At the HSE06 level, ThMgAsN in P4/nmm (temperature: 300) shows a lattice thermal conductivity in its best direction at 300 K by the Boltzmann equation in HSE06 of 15.18 W/(m K), a mean lattice thermal conductivity with one isotope of each element at 300 K by the Boltzmann equation in HSE06 of 11.21 W/(m K), a share of the heat-carrying phonons' scattering that is by four-phonon collisions at 300 K by the Boltzmann equation in HSE06 of 6.2 %, a free path beyond which half of the heat is carried at 300 K by the Boltzmann equation in HSE06 of 26.7 nm, a lattice thermal conductivity along a at 300 K by the Boltzmann equation in HSE06 of 15.18 W/(m K) and a lattice thermal conductivity along b at 300 K by the Boltzmann equation in HSE06 of 15.18 W/(m K).

At the r2SCAN level, orthorhombic AlMg2AgS4 in #31 shows a density of 2.94 g/cm³, an energy above competing phases of 7 meV/atom and a cohesive energy of 4.00 eV/atom.

At the r2SCAN+rVV10 level, hexagonal HfMg2B6 in #191 shows a net magnetic moment of 0.00 μB/atom.

At the r2SCAN level, hexagonal BeTaB(0001) in #194 shows a surface energy of 3.97 J/m2.

According to r2SCAN, hexagonal Mo5As4Se in #187 (spin-orbit: if heavy) has a resistivity at 300 K of a square wire 8 nm wide in r2SCAN, with any correction for spin-orbit coupling of 28.7 μΩ cm.

According to HSE06, orthorhombic NbNaSiO5 in #62 has a theoretical least direct gap of 4.96 eV.

According to r2SCAN, hexagonal SnNi3 in #194 has a net magnetic moment of 0.00 μB/atom.

According to r2SCAN+DMFT at 600 K with no U on the anions, paramagnetic, at long wavelengths, orthorhombic TiYO3 in #29 (double counting: following, bands: r2scan, kelvin: 600, wavelength: 633) has a long-wave refractive index by DMFT of 2.92.

At the r2SCAN level, cubic GaAuZr in #216 (temperature: 300) shows a lattice thermal conductivity along c at 300 K by the Boltzmann equation in r2SCAN of 15.56 W/(m K).

At the r2SCAN+rVV10 level, trigonal SnSbSe in #156 shows a shear modulus of 23 GPa and a Young's modulus of 57 GPa.

According to r2SCAN+rVV10, triclinic Hf2ON2 in #1 has a theoretical band gap of 2.32 eV.

According to r2SCAN, PtSe in P42/mmc has a volume of 21.6 Å³/atom.